DFT results

molybdenum (Mo) (Im-3m), random substitution of molybdenum by vanadium, 25.0 per 100 lattice sites / DFT-PBEsol / root mean square deviation (RMSD) of atomic positions from the lattice sites 0.03 angstrom / ε₁,max over all cells, relative to the perfect crystal at equal volume, ±2 points 0.1 %
Al3Sc (Pm-3m), randomly placed Mg atoms on Al sites, 2.9 per 100 lattice sites, or 4% of the Al sites / DFT-PBEsol / root mean square deviation (RMSD) of atomic positions from the lattice sites 0.03 angstrom / ε₁,max over all cells, relative to the perfect crystal at equal volume, ±2 points 0.1 %